{"formula": "Si(001)-(2×1), bare except at the reaction site", "case": "reaction SiH2* → SiH* + H* (decomposition of an adsorbed fragment; the group's H moves to a surface Si atom that is two bonds from its site) bridging the two atoms of one dimer (Si and Ge), 2.36 nm² simulation cell", "xc": "transition-state theory on r²SCAN+rVV10", "remark": "this method missed its lab check on barriers; the path was followed in a higher electronic state", "log10 of the rate constant in s⁻¹ at 400 °C": 5.7, "log10 of the rate constant in s⁻¹ at 600 °C": 7.4, "log10 of the rate constant in s⁻¹ at 800 °C": 8.5, "log10 of the rate constant in s⁻¹ at 1000 °C": 9.2}
{"formula": "H-covered Si(110) surface, apart from the reacting sites", "case": "reaction SiH2Cl2(g) → SiHCl2* + H* (dissociative adsorption) at two bonded surface atoms (bare Si and bare Si), 1.25 nm² simulation cell", "xc": "transition-state theory on rev-vdW-DF2//r²SCAN+rVV10", "remark": "r2SCAN+rVV10 missed its lab check on barriers", "log10 k_ads→TS (k in s⁻¹) at 800 °C": 10.1, "log10 k_ads→TS (k in s⁻¹) at 1000 °C": 10.3}